Simulation summary

Within rev-vdW-DF2, the reaction of adsorbed N2H4 with adsorbed I to give adsorbed NH2NH and adsorbed HI on Mo(110) pre-covered with 5.3 I atoms per nm² (in-plane cell area 1.12 nm²) (remark: this method missed its lab check on clean surfaces' barriers; the layer rearranges into a higher form than its reference, and a lower one may exist; the barrier may be too high, as the path starts above the reactants' lowest state) is found to have an activation energy relative to the separately adsorbed reactants of 1.73 eV.
the surface reaction SiF* + H* → HF* + Si* on the Pt(111) surface was studied in rev-vdW-DF2 (remark: this method missed its lab check), where its activation energy relative to the separately adsorbed reactants equals 2.10 eV.
Within optB88-vdW//rev-vdW-DF2, the reaction Ru(dmbd)(CO)3* + O* → Ru(CO)3* + CH3C(CH2)C(CH3)CH2O* on Ru(10-15) precovered with 5.9 O per nm² (1.69 nm² cell, dmbd: 2,3-dimethylbutadiene) (remark: the same calculation in rev-vdW-DF2 missed its lab check on clean surfaces' barriers; the layer rearranges into a higher form than its reference, and a lower one may exist; the search may have missed a lower arrangement of the layer; only an estimate, as no saddle converged) is found to have an activation energy relative to the separately adsorbed reactants of 1.90 eV.
the reaction Rh(acac)(cod)* + O* → Rh(acac)* + cyclo[CH(O)CH2CH2CHCHCH2CH2CH]* on Rh(111) precovered with 5.1 O per nm² (1.57 nm² cell, acac: acetylacetonate, cod: 1,5-cyclooctadiene) was studied in rev-vdW-DF2 (remark: this method missed its lab check on clean surfaces' barriers; the barrier may be far too high, as the path may not begin at the reactant's lowest pose; the path may rise further; only an estimate, as no saddle converged), where its activation energy relative to the separately adsorbed reactants equals 2.97 eV.
Within RPBE//rev-vdW-DF2, the reaction of adsorbed NH3 with adsorbed Cl to give adsorbed NH2 and adsorbed HCl on Ir(111) pre-covered with 7.8 Cl atoms per nm² (in-plane cell area 1.03 nm²) (remark: the layer rearranges into a higher form than its reference, and a lower one may exist; the barrier may be too high, as the path starts above the reactants' lowest state; the search may have missed a lower arrangement of the layer) is found to have an activation energy relative to the separately adsorbed reactants of 1.26 eV and a reverse barrier referenced to the products adsorbed separately of 0.29 eV.